First-principles data

crystal; space group; functional; remark; energy of mixing from SnSi5Ge6 and SnSi5C6 in the Pm structure [meV/atom]
SnSi₅Ge₂C₄; Pm; GGA-PBEsol; doubtful: it includes the strain energy of another functional's geometry; 363.7